Calculated properties

DFT (PBEsol) run on Sc2Ir2O7 (space group Fd-3m), substitutional Cr impurity at the Ir site, substituted fraction x = 1/8 finished: density of states N(E) averaged over approximately EF ± 0.4 eV = 0.471 states/eV per atom, spin polarization near EF = 14.13 %, M_tot per cell = 0.385 Bohr magnetons, maximum local spin moment = 1.891 Bohr magnetons
DFT (PBEsol) run on ordered In0.375Al0.625P0.75Sb0.25 (space group Cm), neutral interstitial Cu atom, 48-atom host supercell (remark: doubtful: a label or description may not fit the structure that was computed) finished: density of states N(E) averaged over approximately EF ± 0.4 eV = 0.084 states/eV per atom
MVS run on Y8As3PS3 (space group R-3m) finished: density of states N(E) averaged over approximately EF ± 0.4 eV = 0.345 states/eV per atom
DFT (PBEsol) run on Hf2Ge (space group I4/mcm), substitutional Pb impurity at the Ge site, substituted fraction x = 1/8 finished: density of states N(E) averaged over approximately EF ± 0.4 eV = 0.450 states/eV per atom
TM run on Sc5C (space group R-3m), substitutional O impurity at the C site, substituted fraction x = 1/4 finished: density of states N(E) averaged over approximately EF ± 0.4 eV = 1.274 states/eV per atom
HSE06 hybrid DFT run on Zr6AuBi2 (space group P31m) finished: density of states N(E) averaged over approximately EF ± 0.4 eV = 0.521 states/eV per atom
r2SCAN+SOC run on Zr4AuN3 (space group P6_3/mmc), substitutional S impurity at the N site (site 2 of 2), substituted fraction x = 1/18 finished: density of states N(E) averaged over approximately EF ± 0.4 eV = 0.396 states/eV per atom
DFT (PBEsol) run on Mg3Au12In (space group P4/mmm), substitutional Ga impurity at the Au site (site 4 of 5), substituted fraction x = 1/24 finished: density of states N(E) averaged over approximately EF ± 0.4 eV = 0.331 states/eV per atom
HSE06 hybrid DFT run on L21 HfNi2Al, substitutional Ga impurity at the Hf site, substituted fraction x = 1/8 finished: density of states N(E) averaged over approximately EF ± 0.4 eV = 0.429 states/eV per atom
TPSS run on Pd2Au2Cu (space group C2/m), substitutional Cd impurity at the Pd site (next to 7 Au, 3 Cu and 2 Pd), x_Cd = 25% finished: density of states N(E) averaged over approximately EF ± 0.4 eV = 0.385 states/eV per atom
HSE06 hybrid DFT run on Ag2Cu2Al (space group P3m1), Au substituting for Cu (site 4 of 4), 25% Au finished: density of states N(E) averaged over approximately EF ± 0.4 eV = 0.234 states/eV per atom
r2SCAN meta-GGA run on SrW4O12 (space group Im-3m), neutral W interstitial, 34-atom host supercell (remark: doubtful: the cell's symmetry or starting geometry may have kept it from a lower structure) finished: density of states N(E) averaged over approximately EF ± 0.4 eV = 0.326 states/eV per atom
vdW-DF3-opt1 run on Y2Sn3Sb (space group I4_1/amd), neutral interstitial Ne atom, 24-atom host supercell finished: density of states N(E) averaged over approximately EF ± 0.4 eV = 0.321 states/eV per atom
r2SCAN meta-GGA run on La4PdSn3 (space group Pmm2), neutral Sn antisite on the La site (next to 2 La, 2 Pd and 5 Sn), 32-atom host supercell finished: density of states N(E) averaged over approximately EF ± 0.4 eV = 0.786 states/eV per atom
DFT (PBEsol) run on Sc4InGeC2 (space group P-6m2), neutral In-on-Sc antisite (site 1 of 2), 32-atom cell finished: density of states N(E) averaged over approximately EF ± 0.4 eV = 0.432 states/eV per atom
DFT (PBEsol) run on SrFe2PAs (space group I4mm), Pb substituting for As, 1 in 5 finished: density of states N(E) averaged over approximately EF ± 0.4 eV = 0.704 states/eV per atom
HSE06 hybrid DFT run on Mg2YCu2Ge2 (space group R-3m) finished: density of states N(E) averaged over approximately EF ± 0.4 eV = 0.165 states/eV per atom
DFT (PBEsol) run on NaBi2 (space group Fd-3m) (remark: doubtful) finished: density of states N(E) averaged over approximately EF ± 0.4 eV = 0.565 states/eV per atom
r2SCAN meta-GGA run on Zr2FeNi9 (space group P4/mmm) finished: density of states N(E) averaged over approximately EF ± 0.4 eV = 0.351 states/eV per atom, spin polarization near EF = -47.27 %, maximum local spin moment = 3.351 Bohr magnetons
r2SCAN meta-GGA run on Pd2CuSn (space group P4/mmm), neutral Cu vacancy defect, 32-atom host supercell finished: density of states N(E) averaged over approximately EF ± 0.4 eV = 0.362 states/eV per atom
HISS run on V2Rh9Al (space group P4/mmm), Zn substituting for Al, 1 in 4 finished: density of states N(E) averaged over approximately EF ± 0.4 eV = 0.458 states/eV per atom
r2SCAN+rVV10 run on Ta2MoPd (space group P4/mmm), substitutional W impurity at the Mo site, substituted fraction x = 1/8 finished: density of states N(E) averaged over approximately EF ± 0.4 eV = 0.770 states/eV per atom
DFT (PBEsol) run on CaYAl2Si2 (space group C2/m) finished: density of states N(E) averaged over approximately EF ± 0.4 eV = 0.399 states/eV per atom, Voigt–Reuss–Hill shear modulus = 51.97 GPa, Young's modulus E in the Hill approximation = 125.5 GPa, ν_VRH = 0.208, aggregate compressional wave velocity VP = 6.612 km s⁻¹, isotropic aggregate VS = 4.016 km s⁻¹
DFT (PBEsol) run on Pd2NiTe4 (space group C2/m), substitutional Mn impurity at the Pd site, substituted fraction x = 1/8 finished: density of states N(E) averaged over approximately EF ± 0.4 eV = 0.585 states/eV per atom, spin polarization near EF = -4.48 %, M_tot per cell = 2.786 Bohr magnetons, maximum local spin moment = 3.014 Bohr magnetons
r2SCAN meta-GGA run on ZrNbAlC (space group P63mc) finished: density of states N(E) averaged over approximately EF ± 0.4 eV = 0.337 states/eV per atom
MS1 run on KLaFe2O6 (space group P4/mmm) finished: density of states N(E) averaged over approximately EF ± 0.4 eV = 0.233 states/eV per atom, maximum local spin moment = 3.246 Bohr magnetons
r2SCAN+D3(BJ) run on NbAsSe5 (space group P21/m) finished: density of states N(E) averaged over approximately EF ± 0.4 eV = 0.281 states/eV per atom
DFT (PBEsol) run on Ag5Cu2 (space group C2/m) finished: density of states N(E) averaged over approximately EF ± 0.4 eV = 0.268 states/eV per atom
r2SCAN+SOC run on YbPt3 (space group Pm-3m) finished: density of states N(E) averaged over approximately EF ± 0.4 eV = 0.752 states/eV per atom
DFT (PBEsol) run on SnGe13C2 (space group Cm), neutral Ge vacancy (site 13 of 13), 48-atom cell (remark: doubtful: a label or description may not fit the structure that was computed) finished: density of states N(E) averaged over approximately EF ± 0.4 eV = 0.188 states/eV per atom
r2SCAN meta-GGA run on NbVC (space group P3m1), substitutional Ge impurity at the C site (next to 6 V), substituted fraction x = 1/12 finished: density of states N(E) averaged over approximately EF ± 0.4 eV = 0.586 states/eV per atom
r2SCAN meta-GGA run on Sc3Co8Sn (space group P3m1), Zn substituting for Co (site 1 of 4), 1 in 24 finished: density of states N(E) averaged over approximately EF ± 0.4 eV = 0.818 states/eV per atom, spin polarization near EF = -53.14 %, M_tot per cell = 31.94 Bohr magnetons, maximum local spin moment = 1.820 Bohr magnetons